DFT results

## 4H-SiC, point defect Alᵢ
r²SCAN with HSE06 band edges results
remark: a lower state may be missing
zero-phonon line (ZPL) for hole capture at q = +1: 2.30 eV
reorganisation energy λ for hole capture by a centre of charge +1: 0.75 eV
mean phonon energy ħω for hole capture at q = +1: 51 meV
lower-bound Huang-Rhys factor for capture of a hole by the defect with charge +1: 14.8
classical NMP hole-capture barrier (initial charge state +1): 0.80 eV
300 K emission peak width (FWHM) for capture of a VBM hole by the +1 charge state: 0.53 eV

## bulk ruthenium (P63/mmc), etch reaction Ru(s) + 2 HCOOH(g) → Ru(HCOO)2(g) + H2(g)
RPBE//r²SCAN+rVV10 results
remark: only r2SCAN+rVV10 has a lab check's verdict
overall ΔE per removed atom: 3.28 eV